Q: What does r²SCAN+rVV10 give for AsYYb [I4/mmm]?
A: The magnetic moment per atom is 0.00 Bohr magnetons per atom.

Experiment gives LiRhTiO4 (spinel, Fd-3m) a density of 4.94 g/cm³ (X-ray).
Q: What does r²SCAN give for LiRhTiO4 [Ima2] (no spin)?
A: The theoretical density is 4.99 g/cc and the atomization energy per atom is 5.55 eV/atom.

Task: estimate the r²SCAN result for IrPt2V [P4/mmm] (non-spin-polarized).
Answer: volume 14.3 Å3/atom

Q: What does r²SCAN give for Gd4In2O9 [C2/m]?
A: The magnetic moment per atom is 0.00 Bohr magnetons per atom.

Q: What does r²SCAN give for Au4Al [I4/m]?
A: The magnetic moment per atom is 0.00 Bohr magnetons per atom.

Measurements on LiRhGeO4 (spinel) find a density of 5.55 g/cm³ (X-ray density).
Task: estimate the r²SCAN result for LiRhGeO4 [Imma].
Answer: theoretical density 5.63 g/cc, energy relative to the most stable decomposition products -59 meV per atom and atomization energy per atom 4.86 eV/atom

Task: estimate the r²SCAN result for F6K2PdZn [Fm-3m].
Answer: volume 14.4 Å3/atom

Task: estimate the r²SCAN result for Cd4La [I4/mmm].
Answer: theoretical density 7.92 g/cc, atomization energy per atom 1.94 eV/atom and DOS at EF 0.31 per eV per atom

Task: estimate the r²SCAN+rVV10 result for CaPt2P2 [I4/mmm].
Answer: volume 16.8 Å3/atom

Q: What does r²SCAN give for GdHPd3 [P4mm]?
A: The magnitude of the volume change on inserting all its H is 3.7 %.

Task: estimate the r²SCAN+U result for FeAl2BO6 [Pmn21].
Answer: formation energy from the elements -2.72 eV/atom

Q: What does r²SCAN give for AsPaTe [P4/nmm]?
A: The volume is 26.0 Å3/atom.

Task: estimate the PET-OMat result for Sc3Ti2Pt3 [P63/mcm] (temperature: 1200).
Answer: mean CLTE, 300 K to 1200 K (MD, universal potential) 13.5 ppm/°C and axial CTE anisotropy α_max − α_min (300–1200 K, universal MLIP MD) 15.8 ppm/°C

Task: estimate the GGA-PBE result for anti-K2NiF4-type Ca4OSb2.
Answer: theoretical density 3.85 g/cc, energy relative to the most stable decomposition products -80 meV per atom and atomization energy per atom 3.94 eV/atom

Task: estimate the r²SCAN+U result for CoF4Tl2 [C2/m].
Answer: calculated band gap 3.21 eV

Q: What does LDA give for Al3LaPt2 [P6/mmm]?
A: The theoretical density is 9.46 g/cc and the DOS at EF is 0.56 per eV per atom.

Task: estimate the r²SCAN result for BeRu2V [Fm-3m].
Answer: volume 12.1 Å3/atom

In the lab, FeMn2O4 (spinel) shows a saturation moment per atom of 0.221 μB.
Task: estimate the PBE+U result for inverse spinel FeMn2O4 [Imma].
Answer: magnetic moment per atom 0.00 Bohr magnetons per atom

Q: What does r²SCAN give for Cu2F11K7 [Amm2]?
A: The formation energy from the elements is -2.60 eV/atom.

Q: What does HSE give for Li2H2SeS [Pmc21]?
A: The calculated Eg (direct) is 4.15 eV.

Task: estimate the r²SCAN+rVV10 result for C3H4O2Se [P-1].
Answer: theoretical density 2.10 g/cc and atomization energy per atom 4.47 eV/atom

Task: estimate the HSE06+D3 result for Au2Se4W [I-42m].
Answer: magnetic moment per atom 0.00 Bohr magnetons per atom

Q: What does r²SCAN give for NiPtSi [P4/nmm]?
A: The magnetic moment per atom is 0.00 Bohr magnetons per atom.

Task: estimate the GGA-PBE result for BeLuSi [P63/mmc].
Answer: formation energy from the elements -0.61 eV/atom